Computed values

H diffusion along the (11-21)[1-100] symmetric tilt grain boundary in hcp Ru was studied in GGA-PBEsol (remark: the same calculation in r2SCAN missed its lab check), where its energy of substitutional H relative to the lowest-energy H configuration there equals 1.65 eV and its energy difference between interstitial H and the most stable state of H there equals 0.00 eV. H diffusion along the Σ9 (114)[1-10] symmetric tilt grain boundary in fcc Ir was studied in r²SCAN (remark: this method missed its lab check), where its energy of substitutional H relative to the lowest-energy H configuration there equals 0.81 eV and its energy difference between interstitial H and the most stable state of H there equals 0.00 eV.